DFT results

polar orthorhombic HfO2 (space group 29) with cation-site Sr at 3.12% and compensating O vacancies on 1.56% of the O sublattice, biaxially strained (-1%) (001) film, single Hf31SrO63 SQS, coherent polarization reversal by exchange of the polar and nonpolar spacer layers
functional: HSE06 on r2SCAN+rVV10 geometries
remark: not checked against measurements
transition-state energy for polarization switching, relative to the initial polar state: 77.0 meV per formula unit

substitutional Mg on the Al site at the 180° domain wall lying in the (11-20) plane of wurtzite AlN, armchair inversion domain boundary, charge state -1, one defect per 107 Å² of wall area
functional: HSE06 on r2SCAN+rVV10 geometries
remark: not checked against measurements; uncorrected for its images' field, which can attract the wall
defect binding energy at the domain wall, where positive values favour binding: 0.018 eV
abs(ΔE) between the two domains: 0.000 eV

AlN, Co_{Al} defect, neutral defect with 4 unpaired electrons, concentration 1 × 10²⁰ cm⁻³
functional: HSE06 (partly with r2SCAN force constants) + T-matrix and Boltzmann transport
remark: the same calculation in r2SCAN missed its lab check; leaves out scattering by the defect's spin or reorientation
mean phonon-defect scattering rate at 2 THz (force-constant perturbation only): 0.14 ns⁻¹
mean phonon-defect scattering rate at 3 THz (force-constant perturbation only): 0.69 ns⁻¹
mean phonon-defect scattering rate at 4 THz (force-constant perturbation only): 2.2 ns⁻¹
mean phonon-defect scattering rate at 6 THz (force-constant perturbation only): 33 ns⁻¹
mean phonon-defect scattering rate at 8 THz (force-constant perturbation only): 53 ns⁻¹
mean phonon-defect scattering rate at 12 THz (force-constant perturbation only): 34 ns⁻¹

InP (F-43m), coherent twin interface on the (111) plane, rotation-type twin, compressed by 3% perpendicular to the fault plane, constant-stress enthalpy including the work term
functional: PBEsol on r2SCAN geometries
remark: not checked against measurements
planar fault energy: 12.4 mJ/m²

F on O's site in a stack of amorphous ZrO2 between TiN(001) electrodes with 5.2 more O per nm², 1.9 angstrom from the electrode's outer atomic plane at interface no. 1, bonding partners 1 Ti and 2 Zr, 8.6×10¹³ per square centimetre
functional: LAK
remark: one site in one model; not checked against measurements
defect formation energy for electrons exchanged with the electrode Fermi level, with respect to F2 and O2 molecules: -0.40 eV

t-phase Hf0.5Zr0.5O2 (space group P42/nmc) with 6.25 cation% Lu and 6.25 cation% Ta, unstressed, disorder represented by a single Hf14Zr14Lu2Ta2O64 quasirandom cell
functional: r2SCAN+rVV10
effective coordination of Lu atoms: 7.6
mean bond length of lutetium atoms: 2.275 Å
effective coordination of Hf atoms: 6.5
mean bond length of hafnium atoms: 2.133 Å
effective coordination of Zr atoms: 6.7
mean bond length of zirconium atoms: 2.154 Å

α-cristobalite SiO2(101) with 4.9 Si-H per nm², etch step (*O)3SiH + HF(g) → (*O)2SiHF + *OH (HF breaking the Si-O back bond), periodic slab with a lateral area of 1.63 nm²
functional: transition-state theory on HSE06-D3(BJ)//r2SCAN+rVV10
remark: r2SCAN+rVV10 missed its lab check on barriers
log10 of the rate of passage through the TS in s⁻¹ per free site from the gas-phase reactant at 1 Torr and 25 °C: -12.9
log10 of the rate of passage through the TS in s⁻¹ per free site from the gas-phase reactant at 1 Torr and 250 °C: -6.3
log10 of the rate of passage through the TS in s⁻¹ per free site from the gas-phase reactant at 1 Torr and 600 °C: -2.7
log10 of the rate constant in s⁻¹ for passage from the adsorbed state through the TS at 25 °C: -7.3
log10 of the rate constant in s⁻¹ for passage from the adsorbed state through the TS at 250 °C: 0.9

fluorine-on-oxygen substitutional defect in InGaZnO4 (amorphous), on the site of the oxygen atom that had bonds of 1.86, 1.97 and 2.21 Å to Ga, Zn and In, E_F at the bottom of the conduction band, with respect to ½F2 and ½O2
functional: HISS
remark: a learned potential made the glass; not checked against measurements; one site in one model; includes a lasting rearrangement of the glass
formation energy of the defect in the -1 charge state: 0.99 eV